Calculated properties

* Ga6PdLa (P4/mmm), -3.6% biaxial strain in the (110) plane: PBE volume 19.1 Å³/atom